We ran r²SCAN on RuCuZn₆ [#65] and found that its bulk modulus K is 130 GPa. When Zr3PtCu2Al3 [P-62m] is calculated with r²SCAN, the bulk modulus K is 142 GPa. When Fe3Co4Ge [P4/mmm] is calculated with r²SCAN, the bulk modulus K is 201 GPa. When CoAl₆Si₂ [#189] is calculated with r²SCAN, the bulk modulus K is 104 GPa. When Na₂NiAlF₇ [#74] is calculated with r2SCAN+U, the bulk modulus K is 73 GPa. We ran r²SCAN on Zr₄Al₃ [#191] and found that its bulk modulus K is 112 GPa. When Cu2ZrSeS2 [C2/m] is calculated with r²SCAN, the bulk modulus K is 61 GPa. When Sc3Au3Sb4 [I-43d] is calculated with r²SCAN, the bulk modulus K is 90 GPa. When Na₂Fe₃Cl₈ [#148] is calculated with r2SCAN+U, the bulk modulus K is 28 GPa. We ran r²SCAN on Sr2LaCu6 [P6/mmm] and found that its bulk modulus K is 57 GPa. When Zn₂Br₃Cl [#25] is calculated with r2SCAN+rVV10, the bulk modulus K is 20 GPa. When C₁₃H₁₃NO₂S [#4] is calculated with r2SCAN+rVV10, the bulk modulus K is 12 GPa. We ran r²SCAN on Pd2InGe [P21/m] and found that its bulk modulus K is 116 GPa. When BaAgGa6 [P4/mmm] is calculated with r²SCAN, the bulk modulus K is 60 GPa. We ran r²SCAN on ErAuAl [#62] and found that its bulk modulus K is 107 GPa. When ZrZn2Ga [P4/mmm] is calculated with r²SCAN, the bulk modulus K is 112 GPa.